First-principles data

At the r2SCAN+rVV10 level, Ga4SnSe7 (Pc) shows an E_f of -0.66 eV atom⁻¹.
According to r²SCAN, Eu3Ag2 (R-3) has an E_f of -0.25 eV atom⁻¹.